First-principles data

| compound | space group | theory | result |
|---|---|---|---|
| MgCdO2 | R-3m | HSE06 with spin-orbit coupling where it matters, over all directions | electron effective mass 0.27 m_0 |
| Zn3InAlSe6 | R3 | HSE06 | computed energy band gap 2.4 eV |